ring opening of adsorbed cyclo[CCCH2CH2CCCH2CH] to CCH2CH2CCCH2CHC* on Ru(0001) was studied in rev-vdW-DF2 (remark: this method missed its lab check), where its reaction barrier measured from the adsorbed reactant equals 0.44 eV.
the Br-transfer step from adsorbed MoO2Br to the Mo(111) surface, MoO2Br* → MoO2* + Br* was studied in rev-vdW-DF2 (remark: this method missed its lab check), where its reaction barrier measured from the adsorbed reactant equals 0.21 eV.